Computed values

When a neutral Kr interstitial in RbAu3Si [R3] (35-atom cell) is calculated with DFT (r2SCAN), the maximum host-atom displacement is 4.020 Å.
When neutral interstitial hydrogen in HfRh2Zn [Fm-3m] (32-atom cell) is calculated with DFT (r2SCAN), the maximum host-atom displacement is 0.121 Å.
We ran r2SCAN+D3(BJ) on neutral interstitial lithium in Sn4S4Se3Te [Pm] (24-atom cell) and found that its maximum host-atom displacement is 0.215 Å.
When neutral interstitial helium in HfCoNi4 [F-43m] (24-atom cell) is calculated with DFT (PBEsol), the maximum host-atom displacement is 0.459 Å.
We ran DFT (r2SCAN) on a neutral native magnesium interstitial in MgHgZnS3 [P3m1] (48-atom cell) and found that its maximum host-atom displacement is 3.017 Å.
When a neutral F interstitial in SrMn2F6 [P-31m] (27-atom cell) is calculated with DFT (r2SCAN), the maximum host-atom displacement is 1.418 Å.
We ran DFT (r2SCAN) on neutral interstitial fluorine in Ga3Al3N5As [P3m1] (48-atom cell) and found that its maximum host-atom displacement is 0.118 Å.
When a neutral native tantalum interstitial in TaWMoP3 [Pmm2] (48-atom cell) is calculated with DFT (r2SCAN), the maximum host-atom displacement is 2.162 Å.
When a neutral native oxygen interstitial in Mg3Zn4O7 [C2] (28-atom cell) is calculated with DFT (r2SCAN), the maximum host-atom displacement is 0.677 Å.
We ran r2SCAN+D3(BJ) on a neutral native tin interstitial in Hf2TaSn2Se10 [C2/m] (45-atom cell) and found that its maximum host-atom displacement is 0.398 Å.
When neutral interstitial hydrogen in La4Pt [I4/m] (25-atom cell) is calculated with DFT (r2SCAN), the maximum host-atom displacement is 0.232 Å.
We ran DFT (r2SCAN) on a neutral gallium vacancy (9-fold site) in Sr2IrGa2 [C2/m] (30-atom cell) and found that its maximum host-atom displacement is 0.431 Å.
When a neutral native barium interstitial in Ba2CaTaO6 [C2/m] (30-atom cell) is calculated with DFT (r2SCAN), the maximum host-atom displacement is 0.665 Å.
When neutral interstitial fluorine in TiMo3Te8 [Pmm2] (24-atom cell) is calculated with r2SCAN+rVV10, the maximum host-atom displacement is 0.598 Å.
When a neutral Kr interstitial in BaCa [R-3m] (32-atom cell) is calculated with DFT (r2SCAN), the maximum host-atom displacement is 0.678 Å.
We ran r2SCAN+rVV10 on a neutral native tellurium interstitial in Nb2W2STe7 [P3m1] (36-atom cell) (remark: doubtful: the cell, or its vacuum, may be too small for this result) and found that its maximum host-atom displacement is 2.139 Å.
When neutral interstitial oxygen in BaCuAs [P2_13] (24-atom cell) is calculated with DFT (r2SCAN), the maximum host-atom displacement is 0.222 Å.
We ran DFT (r2SCAN) on a neutral strontium vacancy in Sr2PtAuN [P4/mmm] (30-atom cell) and found that its maximum host-atom displacement is 0.243 Å.
When neutral interstitial hydrogen in Mo2CSi [P-6m2] (36-atom cell) is calculated with DFT (r2SCAN), the maximum host-atom displacement is 0.077 Å.
When neutral interstitial oxygen in ScHf2Mn9 [C2/m] (36-atom cell) is calculated with DFT (r2SCAN) (remark: doubtful), the maximum host-atom displacement is 0.274 Å.
We ran DFT (r2SCAN) on a neutral Sr interstitial in Ba2Sr2Cu [P4/mmm] (30-atom cell) (remark: doubtful: the cell, or its vacuum, may be too small for this result) and found that its maximum host-atom displacement is 2.468 Å.
We ran DFT (r2SCAN) on a neutral As-on-Ga antisite in GaAl3N2As2 [P3m1] (32-atom cell) and found that its maximum host-atom displacement is 0.188 Å.
We ran DFT (r2SCAN) on a neutral indium-on-silicon antisite in Ca5InSi2 [Fmmm] (32-atom cell) and found that its maximum host-atom displacement is 0.164 Å.
When neutral interstitial carbon in AlB2-type vanadium diboride [P6/mmm] (24-atom cell) is calculated with DFT (r2SCAN), the maximum host-atom displacement is 0.194 Å.
We ran DFT (r2SCAN) on a neutral native nickel interstitial in Y2Ni4ZnAs3 [P-4m2] (30-atom cell) and found that its maximum host-atom displacement is 0.373 Å.
We ran DFT (r2SCAN) on a neutral boron vacancy (site 1 of 2) in MnCoB2 [Pmc2_1] (32-atom cell) and found that its maximum host-atom displacement is 0.096 Å.
When neutral interstitial hydrogen in Pd2AuTe6 [P-31m] (27-atom cell) is calculated with DFT (r2SCAN), the maximum host-atom displacement is 0.460 Å.
When a neutral Ir vacancy (next to 8 Al, 2 Co and 4 Ir) in IrRhCoAl3 [Pmm2] (48-atom cell) is calculated with DFT (PBEsol), the maximum host-atom displacement is 0.150 Å.
We ran DFT (r2SCAN) on a neutral native iridium interstitial in fcc iridium (27-atom cell) and found that its maximum host-atom displacement is 0.373 Å.
When a neutral H interstitial in La8GeSe7 [I4/mmm] (32-atom cell) is calculated with DFT (r2SCAN), the maximum host-atom displacement is 0.183 Å.
When a neutral C interstitial in Nb8Rh [I4/mmm] (27-atom cell) is calculated with DFT (r2SCAN), the maximum host-atom displacement is 0.450 Å.
When neutral interstitial argon in KMgBi [P4/nmm] (24-atom cell) is calculated with DFT (r2SCAN), the maximum host-atom displacement is 0.213 Å.